DFT results

When the Mo monomer on a monolayer of Ag strained pseudomorphically to W(110) is calculated with DFT-PBEsol (remark: the same calculation in r2SCAN+rVV10 missed its lab check on metal adatoms; the clean slab's structure differs between functionals; the added element's arrangement is assumed), the Ead, free-atom reference (negative for exothermic adsorption) is -2.632 eV.
We ran RPBE on an isolated Mo adatom on Mo(110) with 0.25 ML of Ta substituted into the surface layer (remark: the same calculation in r2SCAN+rVV10 missed its lab check on metal adatoms; the added element's arrangement is assumed) and found that its Ead, free-atom reference (negative for exothermic adsorption) is -4.715 eV.
When an isolated Ru adatom on Ru(0001) with 0.25 ML of Ag substituted into the surface layer is calculated with RPBE (remark: the same calculation in r2SCAN+rVV10 missed its lab check on metal adatoms; the added element's arrangement is assumed), the Ead, free-atom reference (negative for exothermic adsorption) is -5.205 eV.
We ran r²SCAN+rVV10 on a single Mo adatom on Co(0001) with Ni in a quarter of its top layer (remark: this method missed its lab check on metal adatoms; functionals disagree on its spin; the added element's arrangement is assumed) and found that its Ead, free-atom reference (negative for exothermic adsorption) is -3.157 eV.